DFT results

Hf3CdHg2Ga6 (C2/m) / MACE-MPA-0 (machine-learned potential) / modulus of rigidity (Hill average) 40.73 GPa / Young's modulus E in the Hill approximation 107.3 GPa / frequency of the highest optical mode at Γ in the computed cell 179.1 1/cm / energy relative to the composition-weighted average of HfHgGa$_2$ and HfCdGa$_2$ in their P4/mmm forms 0.591 meV per atom / Poisson's ratio (Voigt–Reuss–Hill average) 0.317 / aggregate compressional wave velocity V$_P$ 3.714 km/s
TaNiRh (C2) / DFT (r2SCAN) (remark: doubtful: the cell and its end members may not have kept one structure) / energy relative to the composition-weighted average of TaRh$_2$ and TaNi$_2$ in their Immm forms -45.64 meV per atom
Ge$_2$SnF$_8$, neutral Sn-on-Ge antisite in a sheet, supercell size: 33 atoms, reference: pure elements / r2SCAN+rVV10 / energy of formation -0.90 eV
Mo$_3$S$_2$Se$_4$ (Cm), atomically thin sheet, thickness of 2 layers / DFT (r2SCAN) (remark: doubtful) / conduction band minimum below the vacuum level 3.88 eV
Nb$_3$WMo$_2$ (010) surface (Cm), t$_{film}$ = 4.8 Å / DFT-PBEsol / E$_{vac}$ − E$_F$ 3.84 eV
pentamolybdenum trisilicide (C2/c), Au incorporated on the Mo sublattice (6-fold site), 1 of 20 replaced / hybrid DFT (HSE06) / substitutional energy 2.49 eV
ZrPdIn$_2$ (110) surface (P4/mmm), t$_{film}$ = 6.8 Å / DFT (r2SCAN) / E$_{vac}$ − E$_F$ 4.16 eV
La6Rh2CoPt (R3), Ag substituting for Rh (next to 1 Co and 6 La), 1 in 8 / DFT-PBEsol / electronic DOS in a window of about ±0.4 eV centered on the Fermi energy 0.776 states/eV per atom